Computed values

reaction Si(OSiH3)2(OH)-OSiH3 + HF + HCl (aq, Si-O cleavage, SiO2 cluster model), 3 further explicit waters, etchant at 1 mol/L, its parts already together, associative path by PBE0-D3(BJ)/SMD//B3LYP-D4 (remark: this method missed its lab check) -> relative free energy at 25 °C of the adduct formed as the second intermediate, with the sum of the isolated reactants set to zero 56.8 kJ/mol, ΔG‡ for H transfer via TS3 measured from the separated reactants at 25 °C 55.3 kJ/mol
the aqueous cleavage of the Si-N bond of Si(NHSiH3)2(OH)-NHSiH3 (a cluster model of silicon nitride) by HF with H3PO4, 3 further explicit waters, etchant at 1 mol/L, its parts already together, associative path by LC-ωPBE-D3(BJ)/SMD//B3LYP-D4 (remark: this method missed its lab check) -> relative free energy at 25 °C of the adduct formed as the second intermediate, with the sum of the isolated reactants set to zero -1.3 kJ/mol
the aqueous cleavage of the Si-Ge bond of SiH2(GeH3)-GeH3 (a cluster model of SiGe) by HF, 4 further explicit waters, etchant at 1 mol/L, associative path by r²SCAN-D4/SMD//B3LYP-D4 (remark: this method missed its lab check; a structure keeps a stray imaginary mode) -> Gibbs free energy change at 25 °C from the separated reactants to the second intermediate, with the bond broken and a new group bonded to the central atom 94.3 kJ/mol